Computed values

| compound | space group | functional | energy of formation [eV/atom] |
|---|---|---|---|
| tetragonal Au2CrF6 | P42/mnm | PBE+U | -1.8 |